According to HSE, a palladium dopant on an iridium site in Ir2MoMg (space group P4/mmm) (1 in 16) has an energy of substitution of -0.05 eV.
At the r²SCAN level, an antimony dopant on a bismuth site in BiRhS (space group P213) (1 in 8) shows an energy of substitution of -0.52 eV.
At the r2SCAN+D3(BJ) level, an arsenic dopant on a tantalum site (site 2 of 2) in 6R-tantalum disulfide (1 in 8) shows an energy of substitution of 4.39 eV.
At the r²SCAN level, a gold dopant on a tantalum site in TaSi2 (tantalum disilicide) (space group P3112) (1 in 9) shows an energy of substitution of 4.11 eV.
At the HSE level, Ir substituting for Cu in 2H-ScCuO2 (space group P63/mmc) (1 in 8) shows an energy of substitution of 2.69 eV.
At the r2SCAN+rVV10 level, a cobalt dopant on an aluminum site (next to 6 Al and 8 Ru) in Al3Ru2 (space group I4/mmm) (1 in 15) (remark: doubtful: it includes the strain energy of another functional's geometry) shows an energy of substitution of 1.98 eV.
According to HSE, a niobium dopant on a selenium site in Li4SeO5 (space group C2/c) (1 in 4) (remark: doubtful: it includes the strain energy of another functional's geometry) has an energy of substitution of -4.86 eV.
According to r²SCAN, Ga substituting for Sn (site 2 of 4) in Sn4GeSi7 (space group P1) (1 in 12) has an energy of substitution of -0.41 eV.
At the r²SCAN level, an iron dopant on an indium site in In2S3 (indium sulfide) (space group R-3c) (1 in 16) (remark: doubtful: two programs disagree under PBEsol) shows an energy of substitution of 1.21 eV.
At the GGA-PBEsol level, a silver dopant on a palladium site in PdNa2H4 (space group I4/mmm) (1 in 4) shows an energy of substitution of 2.21 eV.
At the HSE level, an arsenic dopant on an antimony site in A15 V3Sb (space group Pm-3n) (1 in 8) shows an energy of substitution of -0.93 eV.
At the MS1 level, Sr substituting for Y in YAg2Si2 (space group I4/mmm) (1 in 5) (remark: doubtful: it includes the strain energy of another functional's geometry) shows an energy of substitution of 0.78 eV.
According to r2SCAN+D3(BJ)-ATM, a chlorine dopant on a tellurium site in BiIn4Te2 (space group I41/amd) (1 in 8) has an energy of substitution of -0.88 eV.
According to r2SCAN+D3(BJ), S substituting for O in HHgOF (space group P212121) (1 in 8) has an energy of substitution of 1.10 eV.
At the GGA-PBEsol level, a germanium dopant on a gallium site in GaInAsSb (space group Pmn21) (1 in 8) shows an energy of substitution of 1.03 eV.
According to GGA-PBEsol, Ga substituting for Ti in TiRh3 (space group Pm-3m) (1 in 8) has an energy of substitution of 1.30 eV.
At the PET-MAD-S 1.6 (machine-learned potential) level, a tantalum dopant on a niobium site in Al2NbTi (space group P4/mmm) (1 in 8) shows an energy of substitution of 0.22 eV.
According to HSE, an aluminum dopant on an indium site in In2FeY6 (space group P-62m) (1 in 6) (remark: doubtful: it includes the strain energy of another functional's geometry) has an energy of substitution of 0.50 eV.
At the MS-PBEl level, an indium dopant on a cadmium site in Zn2Hg2CdS5 (space group R3m) (1 in 4) (remark: doubtful: it includes the strain energy of another functional's geometry) shows an energy of substitution of 0.70 eV.
At the PET-OMat-S (machine-learned potential) level, an arsenic dopant on a tellurium site in Zn2Cd2Se3Te (space group C2) (1 in 4) shows an energy of substitution of 1.04 eV.
At the vdW-DF level, a germanium dopant on an indium site in InPtF6 (space group C2/m) (1 in 4) (remark: doubtful: it includes the strain energy of another functional's geometry) shows an energy of substitution of 1.08 eV.
At the r²SCAN level, an arsenic dopant on a sulfur site (site 2 of 2) in ordered Cd0.5Hg0.5S (space group Pmc21) (1 in 16) shows an energy of substitution of 2.04 eV.
At the GGA-PBEsol level, a bromine dopant on a tellurium site (next to 3 Ca, 1 La and 2 Y) in Y3LaCa4Te8 (space group R-3m) (1 in 16) shows an energy of substitution of 0.43 eV.
At the GGA-PBEsol level, an antimony dopant on a phosphorus site (6-fold site) in HfSrP2 (space group R3m) (1 in 14) shows an energy of substitution of 1.45 eV.
According to r²SCAN, a rhenium dopant on a niobium site (6-fold site) in Nb4Ba5O15 (space group P-3m1) (1 in 4) (remark: doubtful) has an energy of substitution of 4.99 eV.
At the LAK level, an antimony dopant on a tellurium site in HgCd3Se2Te2 (space group Cmm2) (1 in 8) (remark: doubtful: it includes the strain energy of another functional's geometry) shows an energy of substitution of 1.57 eV.
At the SevenNet-l3i5 (machine-learned potential) level, an aluminum dopant on a manganese site in full-Heusler Co2MnGe (1 in 8) shows an energy of substitution of -0.49 eV.
At the HSE level, Cu substituting for Mg in MgGeP2 (space group I-42d) (1 in 10) (remark: doubtful: it includes the strain energy of another functional's geometry) shows an energy of substitution of 2.03 eV.
According to r²SCAN, an aluminum dopant on a tin site (3-fold site) in Sn2Ge2STe3 (space group R3m) (1 in 8) has an energy of substitution of -0.09 eV.
According to r2SCAN-L, Sn substituting for Cd in YbCd (space group Pm-3m) (1 in 16) (remark: doubtful: it includes the strain energy of another functional's geometry) has an energy of substitution of -0.82 eV.
At the r²SCAN level, a palladium dopant on a rhodium site (next to 2 Al and 10 Rh) in AlRh7 (space group Fm-3m) (1 in 28) shows an energy of substitution of 0.18 eV.
At the SCAN level, a gallium dopant on an aluminum site (next to 6 Al and 6 Rh) in Al5Rh2 (space group P63/mmc) (1 in 20) (remark: doubtful: it includes the strain energy of another functional's geometry) shows an energy of substitution of 0.65 eV.